Simulation summary

[MS0] TiZn₃(0001) [P6₃/mmc], t_film = 10.7 Å (remark: doubtful: it includes the strain energy of another functional's geometry): surface energy = 1.56 J/m2
[r2SCAN] In₅GaAs₂Sb₄(100) [C2], t_film = 13.4 Å: surface energy = 0.45 J/m2
[MEAM (force field)] Mn₃Co₂(001) [C2/c], t_film = 11.7 Å: surface energy = 1.73 J/m2
[r2SCAN] TaNiSi(100) [Pnma], t_film = 9.2 Å: surface energy = 3.14 J/m2